{"compound": "orthorhombic MoBr3", "space_group": "Pmmn, no. 59", "method": "LDA", "spin moment per Mo atom [μ_B]": 0.00}
{"compound": "orthorhombic InI", "space_group": "Cmcm, no. 63", "system": "r2SCAN+rVV10 optimized structure", "method": "HISS", "calculated minimum direct band gap [eV]": 1.75}